First-principles data

When the Al-Al pair (Al_Si–Al_Si) in Si₂N₂O (Cmc2₁, orthorhombic) (global-minimum configuration found for each charge state) is calculated with HSEsol (remark: not checked against measurements), the (0/-) charge transition level above the VBM is 0.67 eV, the pressure dependence of the (0/-1) level above E_V, d(E_T − E_V)/dP is 12 meV/GPa and the pressure coefficient of the energy separation from the (0/-1) level up to the CBM is 47 meV/GPa.

We ran rev-vdW-DF2 on the band of the Si-O stretch of O bonded to Hf and Si (one mode per cell) at the reacting site after the step O-H* + HfCp(NMe2)3 → O-Hf(NMe2)3* + CpH on α-cristobalite SiO₂(101) surface with 4.9 single silanol groups per nm² (in-plane cell area of 1.6 nm²) (remark: the product may have lower forms) and found that its avg. bond length (stretching bonds) is 1.604 Å.

When the reaction Se-Se + CH3OH → Se-OCH3 + H-Se of one molecule with one Se-Se bond in GeSe₂ in the amorphous state (representative 2.34 Å Se–Se bond, attacked Se with 1 Se + 1 Ge neighbours, leaving Se with 1 Se + 1 Ge at 98° to the bond) is calculated with transition-state theory on r2SCAN+rVV10 (remark: not checked against measurements; a learned potential made the glass; other bonds change too; may be several orders of magnitude too high; no tunnelling or back reaction), the decadic logarithm of the rate coefficient in s⁻¹ for a molecule in the site neighbouring the bond at 25 °C is -24.8.

We ran HSE06 on r2SCAN geometries on one Fe interstitial in FSG (SiOF) with 7% F (in charge state +1, E_F = (E_VBM + E_CBM)/2, averaged over the most favourable site per cell) (remark: not checked against measurements; the glass is a bond-switching model) and found that its E_sol vs. isolated Fe atom is -1.42 eV.

We ran r2SCAN on an O atom (bonded to 3 Zn; to 4 Zn without the defect; 3.25 Å from the defect) at interstitial H (charge +1; as a hydroxyl; nearest metals Zn at 2.4 Å, Ga at 2.5 Å, Zn at 2.6 Å, Zn at 2.6 Å and Zn at 2.8 Å) in amorphous oxide of Ga and Zn in the atomic ratio 1:5 (remark: such values missed their lab check; a learned potential made the glass; includes a lasting rearrangement of the glass) and found that its ¹⁷O quadrupole coupling constant (C_Q) is 4.13 MHz and its EFG asymmetry parameter η is 0.26.

We ran r2SCAN on Mn on the In site (Mn_In) in cubic In₂O₃ (site In (C2), q = +1, 3 unpaired spins) and found that its on-site spring constant k_min of manganese in the most compliant direction is 19.3 eV/Å², its on-site IFC of Mn (intermediate axis) is 20.7 eV/Å² and its on-site spring constant k_max of manganese in the direction of greatest stiffness is 22.0 eV/Å².

When an O atom (neighbours Ga at 1.81 Å (which has 4 O), Ga at 1.94 Å (6 O), Ga at 2.00 Å (6 O)) in Ga₂O₃ in the amorphous state (non-defective cell, melt-quench realization 5, spectrum broadened by 1 eV, photon energies calibrated using the experimental ZnO peak) is calculated with r2SCAN with half a core hole (remark: such values missed their lab check; a learned potential made the glass), the O K-edge onset energy (σ = 0.25 Mb) is 532.58 eV, the O K-edge XAS intensity-weighted average energy (IWAE, 528–548 eV) is 539.33 eV, the location of the 1st of 2 maxima in the O K-edge absorption cross-section is 534.5 eV and the O K-edge absorption peak energy (2nd of 2 peaks) is 539.8 eV.

We ran r2SCAN+rVV10 with HSE06 band edges on the Pd interstitial (Pdᵢ) in CdMg₃Te₄ (P-43m, cubic) (atomically ordered alloy, growth limit most favourable to defect formation, palladium chemical potential of -0.35 eV measured from the element) (remark: a lower state may be missing; not checked against measurements) and found that its E_f(q = +2, E_F = E_VBM) is 0.56 eV, its E_f(q = +1, E_F = E_VBM) is 0.50 eV, its E_f(q = 0, E_F = E_VBM) is 1.07 eV, its E_f(q = -1, E_F = E_VBM) is 4.00 eV, its E_f(q = -2, E_F = E_VBM) is 6.92 eV and its defect formation energy at mid-gap is 1.07 eV.

When gaseous Mo(CO)3 (name: tricarbonylmolybdenum) is calculated with G0W0@ωB97X-D3(BJ)//ωB97X-D3(BJ) (remark: not checked against measurements), the negative of the energy of occupied level 1 relative to vacuum, counted from the highest, degenerate levels grouped is 8.0 eV, the negative of the energy of occupied level 2 relative to vacuum, counted from the highest, degenerate levels grouped is 8.3 eV, the negative of the energy of occupied level 3 relative to vacuum, counted from the highest, degenerate levels grouped is 14.1 eV, the negative of the energy of occupied level 4 relative to vacuum, counted from the highest, degenerate levels grouped is 14.6 eV, the negative of the energy of occupied level 5 relative to vacuum, counted from the highest, degenerate levels grouped is 15.1 eV and the negative of the energy of occupied level 6 relative to vacuum, counted from the highest, degenerate levels grouped is 17.8 eV.

We ran DD-PBE0 on HSE06 geometries on the F-In pair (F_N–In_Ga) in GaN (charge +1, spin 1/2, about Cs symmetry, nucleus: Ga with 4 N at 1.93 to 1.97 Å, 5.52 Å from the atom with the most spin, mean of 2 alike) (remark: this charge is never the stable one) and found that its ⁶⁹Ga quadrupolar coupling constant C_Q is 8.53 MHz and its Voronoi spin population of the atom is 0.003 electrons.

We ran PBEsol on r2SCAN geometries on Pt on the Ti site (Pt_Ti) in TiSi₂ (Cmcm, orthorhombic) (remark: not checked against measurements) and found that its heat of solution of platinum (references: bulk Pt and bulk Ti) is 2.74 eV.

When a surface Ta atom (bonded to 2 H and 10 Ta, and to Si of the adsorbate; 0.1 Å above the adsorbate-free surface's top heavy atom) beside reacted SiH4 (split into SiH (on Ta) and 3 × H (on Ta)) on bare Ta(110) (coverage 0.81 per nm²) is calculated with r2SCAN ΔSCF on r2SCAN+rVV10 geometries (remark: its lab check passed, but had no case like this; other products may be lower), the binding energy of the Ta 4f7/2 photoemission line (zero at the Fermi level, calibrated using one measured line) is 22.35 eV, the Ta 4f7/2 core-level shift with respect to the substrate line is 0.78 eV, the initial-state part of BE(Ta 4f7/2) − BE(substrate Ta 4f7/2) is 0.88 eV and the Ta 4f7/2 core-level shift from the substrate line (final-state part only) is -0.10 eV.

We ran DD-PBE0 on HSE06 geometries on the N-vacancy pair (N_O–V_O) in cubic Y₂O₃ (Ia-3, cubic) (charge 0, spin 1/2, about C1 symmetry, nucleus: O with 4 Y at 2.23 to 2.30 Å, 2.23 Å from the atom with the most spin) and found that its isotropic hyperfine interaction with the oxygen-17 nucleus is -7.74 MHz, its ¹⁷O anisotropic hfi parameter (A∥ − a)/2 is -1.56 MHz, its eQV_zz/h at the ¹⁷O nucleus is -0.80 MHz and its Voronoi spin population of the atom is 0.010 electrons.

We ran rev-vdW-DF2 on Zn(C₂H₅)₂_ads → Zn(C₂H₅)_ads + C₂H₅_ads on the Ru(0001) slab (areal density of preadsorbed C₂H₅ = 4.9 nm⁻²) (in-plane cell area 1.02 nm²) (remark: this method missed its lab check on clean surfaces' barriers; the layer has a lower arrangement that the search missed; the search may have missed a lower arrangement of the layer; no saddle, as the path falls straight to the products) and found that its top of the proposed energy profile, with the gas-phase reactant as the zero of energy is -0.85 eV.

When F transfer to the surface (WOF₄* → WOF₃* + F*) on the Si-terminated (112) slab of tetragonal WSi₂ with a preadsorbed I layer of 5.6 atoms nm⁻² (in-plane cell area 1.24 nm²) is calculated with harmonic transition-state theory on rev-vdW-DF2 (remark: this method missed its lab check on clean surfaces' barriers; the layer has a lower arrangement that the search missed; the surface itself rearranges; the layer rearranges into a higher form than its reference, and a lower one may exist; may include a further rebuilding of the surface; may be too fast, as any rise to the separated fragments isn't counted), the log10 of the reactive sticking coefficient at 300 °C, neglecting site blocking by the layer is -10.5.

When one Cu atom coadsorbed with 0.25 monolayer of C on Pt(111) is calculated with RPBE (remark: not checked against measurements; the added element's arrangement is assumed), the adatom migration barrier for hopping in the most favorable direction is 0.368 eV.